When CsBaPaO4 (space group I4mm) is calculated with r²SCAN, the field gradient Vzz (Cs) is -3.38 ×10²¹ V/m², the field gradient's asymmetry (Cs) is 0.00, the quadrupole coupling size (Cs) is 0.280 MHz, the highest NQR line (Cs) is 0.060 MHz, the field gradient Vzz (Ba) is -7.39 ×10²¹ V/m² and the field gradient's asymmetry (Ba) is 0.00.
When HfAc2CaO6 (space group P21/c, no. 14) is calculated with r²SCAN, the field gradient Vzz (Hf) is 5.29 ×10²¹ V/m², the field gradient's asymmetry (Hf) is 0.88, the quadrupole coupling size (Hf) is 431 MHz and the highest NQR line (Hf) is 84.8 MHz.
We ran r2SCAN+rVV10 on azane (space group P213, no. 198) and found that its field gradient Vzz (N) is -7.14 ×10²¹ V/m², its field gradient's asymmetry (N) is 0.00, its quadrupole coupling size (N) is 3.53 MHz, its highest NQR line (N) is 2.65 MHz, its field gradient Vzz (H) is 3.46 ×10²¹ V/m² and its field gradient's asymmetry (H) is 0.12.
When PdRhCa2 (space group P4/mmm, no. 123) is calculated with r²SCAN, the field gradient Vzz (Ca) is 0.79 ×10²¹ V/m², the field gradient's asymmetry (Ca) is 0.00, the quadrupole coupling size (Ca) is 0.778 MHz, the highest NQR line (Ca) is 0.167 MHz, the field gradient Vzz (Rh) is 1.09 ×10²¹ V/m² and the field gradient's asymmetry (Rh) is 0.00.
We ran r²SCAN on USiSe (space group I4/mmm) and found that its field gradient Vzz (Si) is -8.54 ×10²¹ V/m², its field gradient's asymmetry (Si) is 0.52, its field gradient Vzz (Se) is -1.44 ×10²¹ V/m² and its field gradient's asymmetry (Se) is 0.00.
We ran r2SCAN+rVV10 on In2TeSe2 (space group I41md, no. 109) and found that its field gradient Vzz (In) is -8.90 ×10²¹ V/m², its field gradient's asymmetry (In) is 0.38, its quadrupole coupling size (In) is 166 MHz, its highest NQR line (In) is 27.4 MHz, its field gradient Vzz (Te) is -55.4 ×10²¹ V/m² and its field gradient's asymmetry (Te) is 0.24.
When KInB2F8 (space group P-3, no. 147) is calculated with r²SCAN, the field gradient Vzz (K) is -2.28 ×10²¹ V/m², the field gradient's asymmetry (K) is 0.00, the quadrupole coupling size (K) is 3.32 MHz, the highest NQR line (K) is 1.66 MHz, the field gradient Vzz (In) is -0.22 ×10²¹ V/m² and the field gradient's asymmetry (In) is 0.00.
When BiPd9Mg2 (space group P4/mmm, no. 123) is calculated with r²SCAN, the field gradient Vzz (Mg) is 0.06 ×10²¹ V/m², the field gradient's asymmetry (Mg) is 0.00, the quadrupole coupling size (Mg) is 0.294 MHz, the highest NQR line (Mg) is 0.088 MHz, the field gradient Vzz (Bi) is 6.10 ×10²¹ V/m² and the field gradient's asymmetry (Bi) is 0.00.